First-principles data

hydrogen-covered silicon (001)-2×1 surface with its in-plane lattice parameter changed by +3.0%, reaction Ge2H6(g) + H* → GeH3* + GeH4(g) (exchange with a surface group; the molecule's Ge atom gives one of its own H atoms to the leaving group, and takes the surface's) at a surface Si atom, 2.51 nm² surface cell
functional: transition-state theory on rev-vdW-DF2//r²SCAN+rVV10
remark: not checked against measurements
lg(k/s⁻¹), adsorbed state → TS, at 800 °C: 7.0
lg(k/s⁻¹), adsorbed state → TS, at 1000 °C: 8.1